Simulation summary

SnO<sub>2</sub> (anatase), relaxed to zero stress, I41/amd symmetry by r2SCAN+rVV10 (remark: not checked against measurements) → shortest lattice parameter 3.995 angstrom, intermediate unit-cell length 3.995 angstrom, largest unit cell length 10.173 angstrom, cell volume per formula unit 40.58 Å³, maximum atomic displacement from ideal positions 0.04 angstrom
α-PbO2-type TiO2 with 2 In for Ti and 1 O vacancy in 8 formula units, lowest arrangement found, stress-free, space group P1 by r2SCAN+rVV10 (remark: not checked against measurements; the α-PbO2-type cell is partly reconstructed; the α-PbO2-type cell's phonons weren't tested) → shortest lattice parameter 4.700 angstrom, intermediate unit-cell length 5.026 angstrom, largest unit cell length 5.391 angstrom, cell volume per formula unit 31.68 Å³, maximum atomic displacement from ideal positions 0.85 angstrom
TiO<sub>2</sub>:Y (α-PbO<sub>2</sub> structure, 2 Y_Ti and 1 V_O in the 12-f.u. cell), lowest-energy config. found, stress σ = 0, s.g. P1 by r2SCAN+rVV10 (remark: not checked against measurements; the α-PbO2-type cell is partly reconstructed; the α-PbO2-type cell's phonons weren't tested) → shortest lattice parameter 4.645 angstrom, intermediate unit-cell length 5.035 angstrom, largest unit cell length 5.580 angstrom, cell volume per formula unit 32.58 Å³, maximum atomic displacement from ideal positions 0.72 angstrom
anatase TiO2 with 1 Hf for Ti in 16 formula units, stress-free, space group P-4m2 by r2SCAN+rVV10 (remark: not checked against measurements) → shortest lattice parameter 3.788 angstrom, intermediate unit-cell length 3.788 angstrom, largest unit cell length 9.601 angstrom, cell volume per formula unit 34.44 Å³, maximum atomic displacement from ideal positions 0.10 angstrom
anatase polymorph of TiO<sub>2</sub> with 1 In and 1 P incorporated substitutionally at Ti sites for every 8 formula units, stress-free Cm structure, most stable atomic arrangement found by r2SCAN+rVV10 (remark: not checked against measurements) → shortest lattice parameter 3.640 angstrom, intermediate unit-cell length 3.772 angstrom, largest unit cell length 9.992 angstrom, cell volume per formula unit 34.30 Å³, maximum atomic displacement from ideal positions 0.67 angstrom
anatase polymorph of TiO<sub>2</sub> with substitution of 2 Ti by Sb and 2 O by N in every 8 formula units, lowest-energy config. found, stress = 0, s.g. Pmm2 by r2SCAN+rVV10 (remark: not checked against measurements) → shortest lattice parameter 3.783 angstrom, intermediate unit-cell length 3.816 angstrom, largest unit cell length 9.882 angstrom, cell volume per formula unit 35.66 Å³, maximum atomic displacement from ideal positions 0.17 angstrom